DFT results

formula; symmetry; system; method; result
N2SSc3; P-3m1, #164; -; r²SCAN; "minimum over directions of the r2SCAN phonon-limited resistivity ρ at 300 K 11.80 μΩ-cm; resistivity ratio of the least conductive to the most conductive direction at the r2SCAN level 5.44; r2SCAN electron-phonon resistivity at 77 K in the Ziman approximation 0.63 μΩ-cm; temperature coefficient of the phonon-limited resistivity at 300 K in r2SCAN 0.482 % per K; Drude relaxation time at 300 K (r2SCAN) 20.7 fs; ħω_p (r²SCAN) 3.82 eV"
KNaTeO4; Pmc21; -; r²SCAN; "calculated density 4.10 g/cm^3; E_hull (compound itself excluded from the hull) 45 meV atom⁻¹; cohesive energy 3.73 eV atom⁻¹"
AlO4W; C2/m, #12; gap: HSE06, wavelength: 589, thickness: 500; r²SCAN with independent particles and HSE06's gap; "absorption coefficient at 589 nm 0.00 per μm; maximum theoretical power conversion efficiency (PCE) of a solar absorber layer 500 nm thick 9.7 %; high-frequency dielectric constant ε_∞ in the independent-particle approximation 5.36"
AgCaSn; Pnma, #62; -; a learned potential, Reuss's bound at 300 K, on a structure that the potential relaxed and DFT didn't; MLFF Reuss bound on the bulk modulus at T = 300 K 53.2 GPa
Ag2BiCl6Na; R-3, #148; temperature: 300; PET-OMAD, anharmonic (SCPH) (on a structure that the potential relaxed and DFT didn't); "minimum static SCPH frequency in the supercell at 300 K with a machine-learning interatomic potential 13 cm^-1; static-limit frequency of the lowest-lying mode that doubles the unit cell, from SCPH at 300 K with a machine-learned force field 13 cm^-1; SCPH anharmonicity score at 300 K computed with a machine-learned interatomic potential 0.48; SCPH phonon free energy at 300 K using a machine learning interatomic potential -60.7 meV atom⁻¹; dynamical stabilization temperature (SCPH, machine-learned potential) 0.0 K"
Pb3S4Tl; Fm-3m, #225; -; r²SCAN; volume per atom 26 A^3/atom
Na2ZnTiSe4; I-4; -; an optimally tuned hybrid (PBE-based, with a spin-orbit correction); calculated band gap indirectness (E_dir − E_g) from the optimally tuned hybrid 0.34 eV
TiGeO4; I41md; -; HSE; calculated minimum direct energy gap 3.16 eV
delafossite-type copper tantalum nitride; -; -; r²SCAN+rVV10; conduction-band effective mass 0.40 m0
ThBeGe; P63/mmc; wavelength: 633, thickness: 10; r²SCAN+rVV10; "plasma energy (minimum over polarisation directions) 2.97 eV; reflectance (633 nm) 54 %; −ε′/ε″ (633 nm) 0.00; color coordinate L* 77; a* -1; colour coordinate b* 6"
KLi2NbS4; I-42m, #121; -; r²SCAN, of the electrons alone, at long wavelengths; "optical refractive index 2.088; optical birefringence 0.055"
Ba3Ge3Sr2; I4cm, #108; -; r²SCAN; magnetic moment per atom 0.0 μB/atom
Be2Mn; P63/mmc, #194; -; r²SCAN; "highest magnetic moment on any atom 3.06 μ_B; μ_0M_s 0.00 T; abs(P(E_F)) 0.0 %; E(lowest non-FM order) − E(FM) -226 meV per magnetic atom"
AgLuS2; I41md, #109; -; HSE; calculated band-gap energy 1.9 eV
BeClI; Ima2, #46; -; r²SCAN+rVV10; "calculated density 3.23 g/cm^3; cohesive energy 3.36 eV atom⁻¹"
lithium oxide; Fm-3m, #225; -; r²SCAN; conduction-band effective mass 0.52 m0